First-principles data

formula  space group  system  method  remark  result
CSe2  Pbcn, No. 60  -  PBEsol+D3  doubtful  CBM effective mass 1.41 mₑ
C5H4N2O3S2  P-1  at 4 GPa  mTASK  -  calculated bandgap 2.6 eV
PtCoNiSi6 (platinum cobalt nickel silicide)  Imm2, No. 44  -  PBEsol  -  volume per atom 14 Å^3/atom
MgHgZn2Te4 (magnesium mercury zinc telluride)  R3m, No. 160  -  r2SCAN  -  harmonic mean of the directional hole effective masses 0.224 mₑ
InMnGe (indium manganese germanide)  P4/nmm, No. 129  -  PBEsol  -  transverse elastic wave velocity in the polycrystal 2.513 km s⁻¹; elastic Debye temperature θD 324.7 K
C7PbSi4  Amm2, No. 38  -  rev-vdW-DF2  doubtful  electronic DOS in a window of about ±0.4 eV centered on the Fermi energy 0.307 states/eV per atom
Ba6MgPbO2  Fm-3m  +2% biaxial strain in the (001) plane, other dimensions held  PBEsol  -  calculated bandgap 0.0 eV
CdCu2S3SeSi  Cm, No. 8  -  revTPSS  -  calculated lowest direct bandgap 0.969 eV
SrO2  C2/c  +1.5% shear strain between [010] and [001]  M06-SX  doubtful: the differences between the cells may be largely numerical noise or rounding  harmonic mean of the directional hole effective masses 1.577 mₑ
CdLi2S2Se2Si  Cc, No. 9  -  HSE12  -  calculated bandgap 3.4 eV
Li3N  P6/mmm  -  HSE06+BSE  -  median energy of optical excitations 3.365 eV
α-C3Mg2  -  -  PBEsol  -  photon energy at which the absorption coefficient reaches 10 μm⁻¹ 2.921 eV; R at 589 nm 24.03 %; refractive index at a wavelength of 589 nm 2.923; 589 nm extinction coefficient 0.000; refractive index at a wavelength of 193 nm 1.849; 193 nm extinction coefficient 0.835